## Cu9InSn2 (P-6m2)
AM05 results
volume per atom: 14.7 Å^3/atom

## CsCl-type CoSi (Pm-3m), biaxial ε_∥ = -3%, (001) plane
MACE-MPA-0 (machine-learned potential) results
volume per atom: 10.4 Å^3/atom

## FrRb2TaTe4 (I-42m)
SOGGA11 results
volume per atom: 60.4 Å^3/atom

## UCo4In (F-43m)
r²SCAN results
remark: doubtful
volume per atom: 14.5 Å^3/atom

## Mn2Fe5Zn (I4/mmm)
r²SCAN results
remark: doubtful: it relaxed to a cell whose proportions differ from the given one's by over 8%
volume per atom: 12.7 Å^3/atom

## Sn3PtS7Te (R3m), +1% [0001] uniaxial strain
PBEsol results
volume per atom: 24.0 Å^3/atom

## NiZn2Al (P63/mmc)
OFR2 results
volume per atom: 13.4 Å^3/atom

## Co4Al3Ni3 (P3m1)
PET-OMat-S (machine-learned potential) results
volume per atom: 11.9 Å^3/atom

## B6NP5 (Pmm2), biaxial ε_∥ = +3%, (001) plane
HSE06 results
volume per atom: 11.0 Å^3/atom

## Zr2FeN (P63/mmc)
r²SCAN results
remark: doubtful
volume per atom: 15.2 Å^3/atom

## W3CrO12 (Cm), biaxial ε_∥ = +2%, (001) plane
r²SCAN results
volume per atom: 13.9 Å^3/atom

## Nb2Rh2InSb (I-42d)
r²SCAN results
volume per atom: 19.5 Å^3/atom